DFT results

compound, symmetry, functional, volume per atom [A^3/atom]
CoAl3O6, R3, r²SCAN+U, 8.5
hexagonal intermetallic Sc3Co2In4, P-6, r²SCAN, 19.1
tetragonal lanthanum bismuth titanium oxide (La2Bi2Ti3O12), I4/mmm, HSE06, 12.6
orthorhombic intermetallic Ba3Pt4Bi4, Imm2, r²SCAN+rVV10, 28.8
triclinic strontium bismuth vanadium oxide (SrBi6V4O20), P-1, r²SCAN, 14.9
rhombohedral mercury nickel oxide (HgNiO2), R-3m, r²SCAN, 12.7
monoclinic CuGa3As2Te2, C2, r²SCAN, 25.1
triclinic calcium hafnium oxide (CaHf15O31), P1, r²SCAN, 11.9